At the MS0 level, ordered Ta0.25Nb0.75N [Cm] (remark: doubtful: it includes the strain energy of another functional's geometry) shows a formation energy per atom of -1.14 eV/atom.
At the DFT (r2SCAN) level, ordered Cd0.125Hg0.5Zn0.375Te [R3m] (remark: doubtful: the gap is so narrow that the bands may be inverted) shows a hole eff. mass (directional harmonic avg.) of 0.068 m0.
According to rev-vdW-DF2, Ba2SnPbO6 [Fm-3m] has a K0 of 124 GPa.
At the LDA+SOC level, C4Mo2SiTi [P3m1] (remark: doubtful: it includes the strain energy of another functional's geometry) shows a formation energy per atom of 0.21 eV/atom.